First-principles data

We ran r²SCAN on Ca2 Ir3 La2 Ru1 Sn4 [#42] and found that its mean distance from Ir to its 4 nearest neighbours is 2.713 Å.